At the derived from DFT (r2SCAN) level, AlPSe2S2 (space group P222, no. 16) shows a r²SCAN bandgap before the G₀W₀ correction of 2.02 eV.
According to r2SCAN+U, FeLaGe2O7 (space group P21/c, no. 14) has a stabilization energy of the most stable spin configuration found, collinear or not, relative to the trial's own configuration of 0.0 meV per magnetic atom, a non-collinear energy gain ΔE at fixed cell and atomic positions of 0.0 meV per magnetic atom, a stabilisation energy of non-collinear magnetic order with respect to the lowest-energy collinear order of 0.0 meV per magnetic atom, an energy gain of noncoplanar order over the lowest coplanar or collinear state of 0.0 meV per magnetic atom, a stabilization energy of the lowest collinear or noncollinear state relative to the ferromagnet of 5 meV per magnetic atom and a magnetization allowing for noncollinear spins of 0.00 T.
According to HSEsol, CdMg2TeSe2 (space group Cmc21, no. 36) (remark: the crystal is unstable) has a reaction energy ΔE_rxn for decomposition releasing Se(s) of 1.562 eV per Se atom.
According to r²SCAN, Ti2ZrC2 (space group R-3m, no. 166) has a V/N of 13.4 Å3/atom.
At the HSE level, TiAl4O8 (space group C2/m, no. 12) shows a computed direct gap Eg^dir of 4.19 eV.
According to r²SCAN, glauberite sodium calcium sulfate has a computed band gap Eg of 6.47 eV.
At the r²SCAN level, the (102) face of FeMn (space group Pmma, no. 51) shows a surface energy per unit area of 1.98 J m⁻².
At the r²SCAN level, the (21-30) face of InCu3 (space group P63/mmc, no. 194) shows a surface energy per unit area of 1.15 J m⁻².
According to HSE, delafossite cuprous ferrite has a formation energy per atom of -1.28 eV per atom. Measurements on it find a formation enthalpy of -122.5 kcal/mol, or -1.328 eV/atom (298 K).
According to r²SCAN, ZrMnOs (space group Imma) has a density of 11.40 g/cm3, an energy relative to the most stable decomposition products of 3 meV per atom, a cohesive energy of the solid of 6.09 eV per atom and a DOS at the Fermi level of 0.76 per eV per atom.
According to HSE06 with spin-orbit coupling, Pd3SrO4 (space group Pm-3n, no. 223) has an Eg,dir − Eg (HSE06+SOC) of 0.00 eV and a HSE06 band gap reduction due to spin-orbit coupling of 0.08 eV.
At the r2SCAN+rVV10 level, Ba3(AsO4)2 (space group R-3m) shows a bulk modulus B of 84 GPa.
At the r²SCAN level, LiFeP (space group P4/nmm) shows a V/N of 14.0 Å3/atom.
At the r²SCAN level, Pd7Se4 (space group P21212, no. 18) shows a density of 9.12 g/cm3, an energy relative to the most stable decomposition products of -6 meV per atom, a cohesive energy of the solid of 3.83 eV per atom and a DOS at the Fermi level of 0.44 per eV per atom. In experiments on it, the density is 9.39 g/cm³ (annealed at 405 C).
At the r²SCAN level, Fe5B6 (space group Cmmm) shows a bulk modulus B of 237 GPa.
According to derived from the RPA on formation and cohesion (on r2SCAN's orbitals), ilmenite-type zinc metagermanate (space group R-3, no. 148) has a formation energy per oxygen atom in the random phase approximation of -3.07 eV.
At the r2SCAN+rVV10 level, Pb2SiSe4 (space group P21/c, no. 14) shows a bulk modulus B of 21 GPa.
According to r²SCAN, the (110) face of CsCl-type RhMn has a surface energy per unit area of 1.95 J m⁻².
According to r²SCAN, Li2Fe12P7 (space group P-6) has a shear modulus G of 78 GPa and an elastic modulus of 196 GPa.
According to r2SCAN+rVV10, LiIO4·3H2O (space group P63mc) has a density of 2.92 g/cm3, an energy relative to the most stable decomposition products of 58 meV per atom and a cohesive energy of the solid of 3.41 eV per atom.
According to r²SCAN, SiC4H8Br4 (space group P-421c, no. 114) has a density of 2.50 g/cm3, an energy relative to the most stable decomposition products of 275 meV per atom and a cohesive energy of the solid of 3.63 eV per atom.
According to an optimally tuned hybrid with spin-orbit coupling, Mo2GaAgO8 (space group C2/c, no. 15) has a computed band gap Eg of 3.21 eV.
At the r²SCAN level, InMgDy (space group P-62m, no. 189) shows a formation energy per atom of -0.51 eV per atom.
At the r2SCAN+DMFT at 600 K with a fixed double counting, paramagnetic level, MnRu3 (space group P63/mmc) shows a band gap of the paramagnetic state from DMFT of 0.0 eV, a DMFT mass enhancement 1/Z of 1.50, a Sommerfeld coefficient γ per formula unit from DMFT of 13.7 mJ/(mol K²), a maximum DMFT instantaneous local moment √⟨m_z²⟩ of 2.31 μB and a maximum persistent local moment μ_loc (one Cartesian component, paramagnetic DMFT) of 0.70 μB.
At the r²SCAN level, the (110) face of cementite-type tricobalt carbide shows a surface energy per unit area of 2.16 J m⁻².
At the r2SCAN+U level, BaCrF7 (space group P21/c) shows a V/N of 14.2 Å3/atom.
According to r2SCAN+rVV10, Si2BP (space group I-42d) has a net magnetization of 0.00 μB per atom.
According to r²SCAN, Ru2Ra2O7 (space group R-3m, no. 166) has a formation energy per atom of -1.59 eV per atom.
At the the RPA on the volume (on r2SCAN's orbitals) level, In2AgTe3I (space group Cm, no. 8) shows a RPA atomic volume of 36.15 Å3/atom.
According to r²SCAN, CaCo2GeN (space group Cmcm) has a shear modulus G of 74 GPa and an elastic modulus of 186 GPa.
At the HSE level, cobalt(II) orthosilicate (space group Imma, no. 74) shows a net magnetization of 0.00 μB per atom.
According to r²SCAN, TaGa2In3Sc3O14 (space group P321, no. 150) (spin-restricted) has a density of 5.83 g/cm3, a cohesive energy of the solid of 5.63 eV per atom and a DOS at the Fermi level of 0.044 per eV per atom.